Q: What does HISS give for an arsenic atom occupying a zinc lattice site (As(Zn)) in zincite (zinc monoxide) (net magnetization 0 μB (q = +3), 1 μB (q = +2)) (remark: one charge is never the lowest (negative U))?
A: The generalized coordinate change ΔQ, charge states +3/+2 is 2.77 amu^½ Å and the ΔR_max between charge states +3 and +2 is 0.21 Å.

Task: estimate the r²SCAN+rVV10 result for Ga/P co-doped tetragonal Hf0.5Zr0.5O2 (P42/nmc) with 3.12% Ga and 3.12% P on the cation sites (zero stress, one Hf15Zr15GaPO64 special quasirandom structure (SQS)) (remark: not checked against measurements; the tetragonal cell is distorted, and is tetragonal only on average).
Answer: calculated band gap (counting any defect levels) 4.74 eV

Task: estimate the LAK on r²SCAN geometries result for a Ga atom (bonded to 4 O; 3.89 Å from the defect) at two interstitial H from a split H2 (charge 0; as one H on metal and a hydroxyl; the metals nearest to either H are Zn at 1.7 Å, In at 2.1 Å, Zn at 2.5 Å, Zn at 2.5 Å and In at 2.7 Å) in amorphous InGaZnO4 (cooled at 270 K/ps) (remark: such values missed their lab check; a learned potential made the glass).
Answer: ⁷¹Ga QCC (C_Q) -18.2 MHz

Q: What does hybrid DFT (HSE06) give for Pd on Al's site in Al2SbAs (space group P-4m2) (an ordered alloy, with the pure elements as reservoirs) (remark: a hybrid suits this metal reservoir poorly; not checked against measurements)?
A: The defect formation energy E^f for a mid-gap Fermi level is 1.56 eV, the thermodynamically stable charge state at E_F = E_VBM + E_g/2 is 0.00 e, the defect formation energy of the +1 charge state for E_F at the valence band edge is 1.30 eV, the defect formation energy of the 0 charge state for E_F at the valence band edge is 1.56 eV, the defect formation energy of the -1 charge state for E_F at the valence band edge is 2.29 eV and the defect formation energy of the -2 charge state for E_F at the valence band edge is 3.59 eV.

Q: What does DFT (r2SCAN) give for an In atom (bonded to 5 O; 2.68 Å from the defect) at interstitial H (charge -1; as a hydroxyl; nearest metals In at 2.7 Å, Zn at 2.7 Å, Ga at 2.8 Å, Zn at 2.8 Å and Zn at 3.3 Å) in amorphous InGaZnO_x (In/Ga/Zn molar ratio 5/1/6) (remark: such values missed their lab check, which had only other elements; a learned potential made the glass; it may ionize in a larger cell; metals trap two of the electrons, and in HSE06 such forms are almost never as stable as charge +1)?
A: The ¹¹⁵In quadrupolar coupling constant C_Q is 108 MHz and the electric-field-gradient (EFG) asymmetry η is 0.75.

Task: estimate the r²SCAN with semicore states result for an O atom (bonded to 2 In and 1 Ga at 1.84 to 2.21 Å) in amorphous InGaZnO_x (In/Ga/Zn molar ratio 1/4/1) (defect-free, melt-quenched sample 6) (remark: such values missed their lab check; a learned potential made the glass).
Answer: ¹⁷O quadrupole coupling constant (C_Q) 4.75 MHz

Task: estimate the HSE06-D3(BJ)//r²SCAN+rVV10 result for the etch step (*Ge)GeI3 + H(g) → *Ge• + GeHI3(g) (H• breaking the last Ge-Ge back bond) on H-terminated Ge(111) (one H per surface Ge atom) (in-plane cell area of 1.25 nm²) (remark: its k-points omit Γ, so the gap may be too wide).
Answer: calculated electronic gap of the starting thin slab model, counting surface states 1.57 eV, energy of the highest occupied state of the initial slab, referenced to vacuum -5.37 eV and energy of the lowest unoccupied state of the initial slab, referenced to vacuum -3.80 eV

Task: estimate the PBEsol ΔSCF on r²SCAN geometries result for a sulfur–lutetium defect pair (S(O)–Lu(Hf)) in monoclinic hafnium(IV) oxide (charge -1, on the O site with 3 Hf at 2.04 to 2.14 Å, atom: S with 4 Hf at 2.37 to 3.16 Å, 1 Lu at 2.63 Å and 8 O at 2.66 to 3.00 Å, part of the defect) (remark: such values missed their lab check, which had only other elements).
Answer: S 2p core-level shift with respect to S_O in the 0 charge state -0.31 eV

Task: estimate the r²SCAN+rVV10 result for the reaction PHC(CH3)3* → PH2* + CH2C(CH3)2(g) (β-hydride elimination; the group's β H atom goes to the P atom that bore the alkyl) at the two atoms of one dimer (Si-PHC(CH3)3 and Si-H) on otherwise H-covered Si(001)-2×1 (2.36 nm² cell).
Answer: length of the newly formed H-P bond in the product 1.42 Å

Q: What does TASK on r²SCAN geometries give for α-Ga2O3 (R-3c) with W at 3.12% of the Ga positions and a dopant density of 1.3 × 10²¹ /cm³ (periodic neutral dopants, r2SCAN lattice of the undoped material, dopant site symmetry 3, SOC not included) (remark: not checked against measurements)?
A: The projection of the CBM state onto W is 0.7 % and the spin splitting at the bottom of the conduction band (E_minority − E_majority) is 0.053 eV.

Q: What does r²SCAN+rVV10 give for the reaction Si-C + CH3OH → Si-OCH3 + H-C of one molecule with one Si-C bond in amorphous SiOCN (hydrogen content 11 at.%, cell composition Si40O40N18C10H14) (for one representative 1.84 Å Si–C bond, attacked Si coordinated by 1 O and 3 C, leaving C by 2 H and 2 Si, at 105°, 109° and 114° to the breaking bond) (remark: the glass is a bond-switching model)?
A: The ΔZPE of the pre-reaction complex (vs. free molecule + bare glass) is 0.05 eV, the ZPE(TS) − ZPE(free gas) − ZPE(empty glass) is -0.03 eV and the zero-point energy correction to the reaction energy (relative to the free gas and the empty glass) is 0.14 eV.

Task: estimate the PBE0-D3(BJ) on r²SCAN+rVV10 geometries result for the reaction Nb-O + CH3OH → Nb-OCH3 + H-O of one molecule with one Nb-O bond in amorphous Nb2O5 (at one 2.15 Å bond picked as typical, with the attacked Nb bonded to 6 O, and the leaving O to 3 Nb at angles of 118° and 131° to the bond) (remark: the same calculation in r2SCAN+rVV10 missed its lab check on reaction energies; a learned potential made the glass; other bonds change too; the search is unsure in glasses with a metal; the attacked bond doesn't fully break).
Answer: ΔE_rxn (vs. free molecule + empty glass, negative = favourable) 0.85 eV

Task: estimate the RPBE//rev-vdW-DF2 result for HCHO on ethylbenzene-modified Ru(0001) (1.3 ethylbenzene molecules nm⁻²) (1.59 nm² cell, PhEt: ethylbenzene) (remark: the same calculation in rev-vdW-DF2 missed its lab check on clean surfaces).
Answer: adsorption energy ΔE_ads (exothermic negative) -0.51 eV

Q: What does r²SCAN+rVV10//rev-vdW-DF2 give for OH(a) → H(a) + O(a) on the Rh(211) surface predosed with carbon to a coverage of 7.5 atoms/nm² (A = 1.07 nm²) (remark: not checked against measurements; the surface itself rearranges; the search may have missed a lower arrangement of the layer; may include a further rebuilding of the surface; the slab's lower magnetic state isn't used)?
A: The ΔE_rxn (species adsorbed separately) is 0.02 eV.

Q: What does HSE06 ΔSCF on r²SCAN+rVV10 geometries give for a surface N atom (bonded to H and 2 Si, and to Zr of the adsorbate; 0.8 Å below the adsorbate-free surface's top heavy atom) beside intact adsorbed ZrCl4 on amorphous Si3N4 surface bearing 4.3 F nm⁻² and 4.3 NH nm⁻² (θ = 0.86 nm⁻²) (remark: its lab check passed, but had no case like this; one small patch, and a learned potential made the glass; the surface is metastable, as it has a lower form)?
A: The BE(N 1s) relative to E_vac of the surface prior to adsorption (single-line experimental calibration) is 403.51 eV and the ΔE_B(N 1s) relative to the substrate line is 0.60 eV.

Task: estimate the rev-vdW-DF2 result for the reaction TaH3(NH3)Cp2* → TaH3Cp2* + NH3* on N-terminated ε-TaN(10-11).
Answer: d(Ta–N) at the transition state for the bond being cleaved 2.86 Å, rigid-slab imaginary frequency at the first-order saddle point, given as a positive number 177 cm⁻¹, net Bader charge of the adsorbate at the transition state -0.76 e and zero-point vibrational energy correction to the forward reaction barrier -0.06 eV